DFT results

r2SCAN gives the hexagonal YMnCo$_{4}$(20-21) surface (P6$_{3}$mc) a surface energy of 1.92 J m-2.